HISS run on Al3BN2As2 (P3m1), on the lattice of Al3BN2P2 finished: calculated E_gap = 0.00 eV
GW (G0W0@r2SCAN) run on orthorhombic TaBiV2O10 (Amm2) finished: calculated E_gap = 2.44 eV